Calculated properties

compound; symmetry; system; functional; longest distance from Mo to its first shell of neighbours [Å]; change in volume [%]
CoMoGe; Pnma, #62; at 2 GPa; DFT-r2SCAN; 2.859; -0.846